Computed values

Ge₃Si₃N₈ in R3, boron on the silicon site (BSi), on 1 of 6 sublattice sites; SCAN (remark: doubtful: it includes the strain energy of another functional's geometry); ΔE_sub: 3.2 eV
CoAl₆ in I4/mmm, manganese on the cobalt site (MnCo), on 1 of 5 sublattice sites; MACE-MPA-0 (machine-learned potential); ΔE_sub: 0.8 eV
InGa3As4 in P-43m, Sn substituting for Ga, 1 in 12; WC (remark: doubtful: it includes the strain energy of another functional's geometry); ΔE_sub: 1.1 eV
GeSi₁₁ in P3m1, nitrogen on the germanium site (NGe), on 1 of 4 sublattice sites; MACE-MPA-0 (machine-learned potential); ΔE_sub: 0.8 eV
Ti₃Ta₃Al₂C₄ in P3m1, zirconium on the titanium site (ZrTi) (site 3 of 3), on 1 of 12 sublattice sites; MACE-MPA-0 (machine-learned potential); ΔE_sub: 0.3 eV
sperrylite (PtAs₂), cobalt on the platinum site (CoPt), on 1 of 8 sublattice sites; LAK (remark: doubtful: it includes the strain energy of another functional's geometry); ΔE_sub: 1.7 eV
Ti₂ReB₂ in P4/mbm, lead on the rhenium site (PbRe), on 1 of 6 sublattice sites; PBEsol (remark: doubtful); ΔE_sub: 3.1 eV
Ti6CN5 in P-1, B substituting for N (site 1 of 3), 1 in 10; r2SCAN+SOC (remark: doubtful: it includes the strain energy of another functional's geometry); ΔE_sub: 2.7 eV
YCu in Pm3̄m, cadmium on the copper site (CdCu), on 1 of 16 sublattice sites; PET-MAD-S 1.6 (machine-learned potential); ΔE_sub: -0.1 eV
In2AlGaSb3As in P1, Hg substituting for In (next to 1 As and 3 Sb), 1 in 8; r2SCAN; ΔE_sub: 1.1 eV
fluorite-type PtIn₂, gold on the platinum site (AuPt), on 1 of 8 sublattice sites; PET-OMAD-S (machine-learned potential); ΔE_sub: 0.6 eV
α-Si3N4 in P31c, O substituting for N (site 4 of 4), 1 in 16; LDA; ΔE_sub: 1.1 eV
Cu₂InGaO₄ in P3̄m1, mercury on the gallium site (HgGa), on 1 of 4 sublattice sites; MACE-MPA-0 (machine-learned potential); ΔE_sub: 4.0 eV
Li₄H₃ZnN₃ in Imm2, gallium on the zinc site (GaZn), on 1 of 4 sublattice sites; PET-MAD-S 1.6 (machine-learned potential); ΔE_sub: -0.3 eV
famatinite-type Cu₃AsSe₄, germanium on the arsenic site (GeAs), on 1 of 4 sublattice sites; MACE-MPA-0 (machine-learned potential); ΔE_sub: -0.9 eV
Pb₃S₂Se in I4/mmm, phosphorus on the sulfur site (PS), on 1 of 10 sublattice sites; r2SCAN; ΔE_sub: 2.0 eV
Si₄Ge₃Sn in R3m, magnesium on the tin site (MgSn), on 1 of 4 sublattice sites; r2SCAN (remark: doubtful: it includes the strain energy of another functional's geometry); ΔE_sub: 0.8 eV
MnFe2Al in I4/mmm, Cr substituting for Mn, 1 in 8; SevenNet-l3i5 (machine-learned potential); ΔE_sub: -0.2 eV
CdZn2S3 in I-4m2, In substituting for Cd, 1 in 5; PBE; ΔE_sub: 1.2 eV
tetragonal scheelite BiVO4 in I41/a, Mg substituting for Bi, 1 in 4; PBE (remark: doubtful: it includes the strain energy of another functional's geometry); ΔE_sub: -0.8 eV
Sb₂S₃ in R3̄m, iodine on the sulfur site (IS) (3-fold site), on 1 of 21 sublattice sites; PET-OMat-S+D3(BJ) (machine-learned potential); ΔE_sub: -0.1 eV
Sn₃GeO₈ in C2/m, antimony on the tin site (SbSn) (site 1 of 2), on 1 of 12 sublattice sites; PBEsol; ΔE_sub: 1.3 eV
Ti₃Ta₃C₄Si₂ in P3m1, vanadium on the tantalum site (site 3 of 3), on 1 of 12 sublattice sites; r2SCAN; ΔE_sub: 0.6 eV
MgPbZr₂S₆ in Pm, tantalum on the zirconium site (TaZr), on 1 of 6 sublattice sites; r2SCAN (remark: doubtful); ΔE_sub: 2.4 eV